Within rev-vdW-DF2//r2SCAN+rVV10, the ligand transfer F* + Hhfac → hfac* + HF, which hands hfac to a top Hf atom (originally bonded to 5 F and 1 O) on non-crystalline HfO2 with 6.7 F atoms per square nanometre (1.19 nm² surface cell) (remark: r2SCAN+rVV10 missed its lab check on barriers; a higher saddle may lie on the way; a lower path may exist; a more strongly bound state lies off this path; one patch of a glass that a learned potential made; the barrier may be largely the molecule's release from another site; the surface is metastable, as it has a lower form) is found to have an overall barrier (largest rise from any state to a later one, desorption included) of 0.98 eV.